## amorphous SiO₂ film surface with an areal OH density of 4.1/nm², reaction O-[C3H9Si]* + Ru(EtCp)2 → O-Ru(EtCp)* + [C3H9Si]EtCp (Ru(EtCp)2 = bis(ethylcyclopentadienyl)ruthenium) at a full inhibitor layer of (dimethylamino)trimethylsilane (bound by SiMe3(NMe2) + H* → SiC3H9* + C2H7N; 2.8 per nm²), less one molecule per cell,, 1.45 nm² cell, gas at 10 Pa
transition-state theory on r²SCAN+rVV10 results
remark: not checked against measurements; a higher saddle may lie on the way; from a constrained structure, not a true saddle; one patch of a glass that a learned potential made; the separated products may be too high; the slab has a lower form; with estimated vibrations
log₁₀ of the net reaction rate per surface site (s⁻¹) at 150 °C, side reactions ignored: -41.7
log₁₀ of the net reaction rate per surface site (s⁻¹) at 250 °C, side reactions ignored: -34.3
log₁₀ of the net reaction rate per surface site (s⁻¹) at 350 °C, side reactions ignored: -29.3